We ran HSE06 on AlNaTe2 (space group #122) and found that its calculated band gap is 3.1 eV.
We ran r2SCAN on Cu2MgO4 (space group I41/amd) and found that its formation energy is -1.2 eV/atom.
We ran r2SCAN on La2Ge2VN5 (space group C2/c) and found that its formation energy is -1.0 eV/atom.
Experimentally, Fe2O3 (R-3c) has an ordered moment of 5 μB (α, corundum, for Fe) and a saturation magnetisation of 0.00276 T (hematite (α), weak moment from spin canting). We ran r2SCAN+U on hematite (Fe2O3) and found that its largest atom-resolved magnetic moment is 3.89 μ_B, its net magnetization is 0.00 T and its ferromagnetic stabilization energy relative to the lowest competing magnetic order is -254 meV per magnetic atom.